First-principles data

We ran LAK on r2SCAN geometries on an H atom (of a hydroxyl; nearest O at 1.020 and 1.54 Å; its O has In at 2.14 Å (which has 5 O), In at 2.19 Å (5 O), In at 2.34 Å (5 O)) at interstitial H (charge -1; as a hydroxyl; nearest metals Ga at 2.5 Å, In at 2.5 Å, In at 2.7 Å, In at 2.7 Å and In at 2.8 Å) in amorphous In-Ga-O with In:Ga = 1:1 (remark: such values missed their lab check, which had only other elements; a learned potential made the glass; it may ionize in a larger cell; metals trap two of the electrons, and in HSE06 such forms are almost never as stable as charge +1; includes a lasting rearrangement of the glass) and found that its electric quadrupole coupling constant C_Q of the ²H nucleus is 0.140 MHz and its η (EFG) is 0.05.